{"formula": "Ti3Si0.5As0.5", "sg": "P4_2/n, no. 86", "case": "random solid solution", "xc": "r2SCAN", "mean nearest-neighbour Ti–Si distance [Å]": 2.61, "mean nearest-neighbour Ti–As distance [Å]": 2.63}
{"formula": "Co2Fe0.5V0.5Al", "sg": "Fm-3m, no. 225", "case": "random solid solution", "xc": "r2SCAN", "mean nearest-neighbour Co–Fe distance [Å]": 2.47, "mean nearest-neighbour Co–V distance [Å]": 2.46}
{"formula": "Zn0.5Fe0.5Cr2O4", "sg": "Fd-3m, no. 227", "case": "random solid solution", "xc": "r2SCAN+U", "mean nearest-neighbour Zn–O distance [Å]": 1.97, "mean nearest-neighbour Fe–O distance [Å]": 2.00}
{"formula": "Mo0.897W0.103S2", "sg": "R3m, no. 160", "case": "random solid solution", "xc": "r2SCAN+rVV10", "mean nearest-neighbour Mo–S distance [Å]": 2.40, "mean nearest-neighbour W–S distance [Å]": 2.40}
{"formula": "MgMo0.5Cr0.5O4", "sg": "C2/m", "case": "random alloy", "xc": "r2SCAN", "mean nearest-neighbour Mo–O distance [Å]": 1.77, "mean nearest-neighbour Cr–O distance [Å]": 1.65}
{"formula": "GdV0.875Ti0.125O3", "sg": "Pnma", "case": "random alloy", "xc": "r2SCAN+U", "mean nearest-neighbour V–O distance [Å]": 2.03, "mean nearest-neighbour Ti–O distance [Å]": 1.97}
{"formula": "(V0.25Nb0.75)2GaC", "sg": "P6_3/mmc, no. 194", "case": "random solid solution", "xc": "r2SCAN", "mean nearest-neighbour V–C distance [Å]": 2.06, "mean nearest-neighbour Nb–C distance [Å]": 2.17}
{"formula": "Ni0.5Mg0.5TiO3", "sg": "R-3", "case": "random alloy", "xc": "r2SCAN+U", "mean nearest-neighbour Ni–O distance [Å]": 2.08, "mean nearest-neighbour Mg–O distance [Å]": 2.10}